Simulation summary

[PBE] Ga2AlInO6 (R3): transverse sound velocity vt of the polycrystalline aggregate = 3.779 km s⁻¹, Debye characteristic temperature from elastic data = 575.2 K
[EAM (force field)] Co10AgPd3 (Pm): transverse sound velocity vt of the polycrystalline aggregate = 2.454 km s⁻¹, Debye characteristic temperature from elastic data = 353.3 K
[PBEsol] V4Fe4BiAs3 (P-43m): transverse sound velocity vt of the polycrystalline aggregate = 2.997 km s⁻¹, Debye characteristic temperature from elastic data = 412.9 K
[MACE-MPA-0 (machine-learned potential)] Cu6SbAsSe8 (Amm2): transverse sound velocity vt of the polycrystalline aggregate = 1.678 km s⁻¹, Debye characteristic temperature from elastic data = 198.2 K
[GFN1-xTB (tight binding)] ordered Si0.75Ge0.25C (P-43m): transverse sound velocity vt of the polycrystalline aggregate = 5.936 km s⁻¹, Debye characteristic temperature from elastic data = 866.7 K
[MACE-MPA-0+D3(BJ) (machine-learned potential)] ScInTa2O8 (P2): transverse sound velocity vt of the polycrystalline aggregate = 3.013 km s⁻¹, Debye characteristic temperature from elastic data = 438.6 K
[PBE] La4S5O (Cm): transverse sound velocity vt of the polycrystalline aggregate = 2.239 km s⁻¹, Debye characteristic temperature from elastic data = 253.2 K
[MACE-MPA-0+D3(BJ) (machine-learned potential)] Cd2Zn2TeSe3 (Fmm2): transverse sound velocity vt of the polycrystalline aggregate = 1.746 km s⁻¹, Debye characteristic temperature from elastic data = 194.7 K
[PBE] Zn2Ge2As3P (C2): transverse sound velocity vt of the polycrystalline aggregate = 2.868 km s⁻¹, Debye characteristic temperature from elastic data = 334.5 K
[PBEsol] VWN2 (Imm2): transverse sound velocity vt of the polycrystalline aggregate = 4.606 km s⁻¹, Debye characteristic temperature from elastic data = 724.3 K
[PET-OMat-S (machine-learned potential)] HfMn3Fe3SiGe5 (P2): transverse sound velocity vt of the polycrystalline aggregate = 3.199 km s⁻¹, Debye characteristic temperature from elastic data = 440.9 K
[r2SCAN] Ga2Al2As3P (Fmm2): transverse sound velocity vt of the polycrystalline aggregate = 3.384 km s⁻¹, Debye characteristic temperature from elastic data = 397.8 K
[SevenNet-0+D3(BJ) (machine-learned potential)] Ti2SnSi3O12 (P1): transverse sound velocity vt of the polycrystalline aggregate = 2.372 km s⁻¹, Debye characteristic temperature from elastic data = 312.1 K
[LDA] PdAsP (Cc): transverse sound velocity vt of the polycrystalline aggregate = 2.861 km s⁻¹, Debye characteristic temperature from elastic data = 366.4 K
[PET-MAD-S 1.6 (machine-learned potential)] ordered Mg0.75Zn0.25Sn0.5Si0.5N2 (C2): transverse sound velocity vt of the polycrystalline aggregate = 4.320 km s⁻¹, Debye characteristic temperature from elastic data = 623.1 K
[PET-OMAD-S+D3(BJ) (machine-learned potential)] ordered Mg0.375Zn0.25Cd0.375S (Pm): transverse sound velocity vt of the polycrystalline aggregate = 2.208 km s⁻¹, Debye characteristic temperature from elastic data = 265.3 K